DFT-PBEsol gives GaNa3O3 [C2/m, #12] a static dielectric constant of 12.4.

In experiments on unstrained MgO (periclase, Fm-3m), the static permittivity is 9.8. DFT-PBE predicts that MgO [Fm-3m] (+1.5% uniaxial strain along [110], other dimensions held) has a static dielectric constant of 11.3.

DFT-PBE predicts that HfSi5N8 [I-4, #82] has a static dielectric constant of 11.9.

PBE+D3(BJ) gives MoWS2Se2 [P-6m2, #187] ((0001) in-plane biaxial strain of -4.5%) a static dielectric constant of 13.8.

Experiment gives Si3N4 (amorphous) at ambient pressure a static permittivity of 7.5. DFT-PBE predicts that willemite-II trisilicon tetranitride [I-43d, #220] (at 10 GPa) has a static dielectric constant of 9.4.

DFT-PBEsol gives ordered ZnS0.5Se0.5 [R3m, #160] a static dielectric constant of 9.7.

DFT-PBEsol gives magnesium germanium nitride [R-3m, #166] (using the MgSnN2 cell parameters) (remark: doubtful) a static dielectric constant of 65.5.

DFT-PBEsol gives Ga2Sc2YN5 [R-3m, #166] a static dielectric constant of 48.2.

PBE+D3(BJ) gives cadmium dichloride [P63mc, #186] (using the CdBr2 cell parameters) a static dielectric constant of 7.1.

DFT-PBEsol gives hexagonal dilithium peroxide (+0.5% axial strain in the [11-20] direction) a static dielectric constant of 9.1.

DFT-PBE predicts that HgKRbO2 [I4mm, #107] (+2.4% [001] uniaxial strain, lateral dimensions fixed) has a static dielectric constant of 8.2.

DFT-PBE predicts that tin difluoride [P41212, #92] has a static dielectric constant of 14.2.